When Li9Al4 (C2/m) is calculated with r²SCAN, the interband contribution to ε2 at 0.5 eV is 65, the interband contribution to ε2 at 0.75 eV is 24, the interband contribution to ε2 at 1 eV is 16, the interband contribution to ε2 at 1.25 eV is 9.3, the interband contribution to ε2 at 1.5 eV is 9.0 and the interband contribution to ε2 at 2 eV is 15.

We ran r²SCAN on hP12-WB2 (P63/mmc) and found that its interband contribution to ε2 at 0.5 eV is 44, its interband contribution to ε2 at 0.75 eV is 71, its interband contribution to ε2 at 1 eV is 59, its interband contribution to ε2 at 1.25 eV is 32, its interband contribution to ε2 at 1.5 eV is 22 and its interband contribution to ε2 at 2 eV is 14.

When La2Ni4Ge3Sb (P4mm) is calculated with r²SCAN, the interband contribution to ε2 at 0.5 eV is 44, the interband contribution to ε2 at 0.75 eV is 25, the interband contribution to ε2 at 1 eV is 14, the interband contribution to ε2 at 1.25 eV is 10, the interband contribution to ε2 at 1.5 eV is 12 and the interband contribution to ε2 at 2 eV is 14.

When Ti2Ru3Sn (P4/mmm) is calculated with r²SCAN, the interband contribution to ε2 at 3 eV is 30 and the interband contribution to ε2 at 5 eV is 14.

We ran r²SCAN on Ac2RhSi3 (Fmmm) and found that its interband contribution to ε2 at 0.5 eV is 46, its interband contribution to ε2 at 0.75 eV is 31, its interband contribution to ε2 at 1 eV is 23, its interband contribution to ε2 at 1.25 eV is 16, its interband contribution to ε2 at 1.5 eV is 15 and its interband contribution to ε2 at 2 eV is 18.

We ran r²SCAN on RhPt3B (Immm) and found that its interband contribution to ε2 at 3 eV is 10 and its interband contribution to ε2 at 5 eV is 7.5.

When Sc2Mn3RhSi4 (P-4m2) is calculated with r²SCAN, the interband contribution to ε2 at 3 eV is 13 and the interband contribution to ε2 at 5 eV is 8.8.

When Ba2Pd5Sb (I4mm) is calculated with r²SCAN, the interband contribution to ε2 at 0.5 eV is 22, the interband contribution to ε2 at 0.75 eV is 14, the interband contribution to ε2 at 1 eV is 7.6, the interband contribution to ε2 at 1.25 eV is 12, the interband contribution to ε2 at 1.5 eV is 24 and the interband contribution to ε2 at 2 eV is 16.

We ran r²SCAN on CaGa5 (Immm) and found that its interband contribution to ε2 at 3 eV is 15 and its interband contribution to ε2 at 5 eV is 3.9.

We ran r²SCAN on Hf4GeN2 (Cmcm) and found that its interband contribution to ε2 at 0.5 eV is 38, its interband contribution to ε2 at 0.75 eV is 40, its interband contribution to ε2 at 1 eV is 45, its interband contribution to ε2 at 1.25 eV is 30, its interband contribution to ε2 at 1.5 eV is 24 and its interband contribution to ε2 at 2 eV is 19.

We ran r²SCAN on Mg4AgAu (C2/m) and found that its interband contribution to ε2 at 0.5 eV is 67, its interband contribution to ε2 at 0.75 eV is 47, its interband contribution to ε2 at 1 eV is 28, its interband contribution to ε2 at 1.25 eV is 23, its interband contribution to ε2 at 1.5 eV is 29 and its interband contribution to ε2 at 2 eV is 21.

When TaPdPt3 (C2/c) is calculated with r²SCAN, the interband contribution to ε2 at 3 eV is 25 and the interband contribution to ε2 at 5 eV is 9.4.

When ZrPtAl (P-62c) is calculated with r²SCAN, the interband contribution to ε2 at 0.5 eV is 20, the interband contribution to ε2 at 0.75 eV is 33, the interband contribution to ε2 at 1 eV is 29, the interband contribution to ε2 at 1.25 eV is 30, the interband contribution to ε2 at 1.5 eV is 29 and the interband contribution to ε2 at 2 eV is 28.

We ran r²SCAN on Ta5Ru6Cu (Immm) and found that its interband contribution to ε2 at 3 eV is 30 and its interband contribution to ε2 at 5 eV is 16.

We ran r²SCAN on Sc3RhGa2AlSn2 (Amm2) and found that its interband contribution to ε2 at 3 eV is 20 and its interband contribution to ε2 at 5 eV is 9.5.

When LaMgIn6 (P4/mmm) is calculated with r²SCAN, the interband contribution to ε2 at 0.5 eV is 120, the interband contribution to ε2 at 0.75 eV is 92, the interband contribution to ε2 at 1 eV is 67, the interband contribution to ε2 at 1.25 eV is 56, the interband contribution to ε2 at 1.5 eV is 37 and the interband contribution to ε2 at 2 eV is 18.